Calculated properties

When LaSc15In32O72 (space group No. 143) is calculated with r²SCAN, the calculated band gap is 2.98 eV.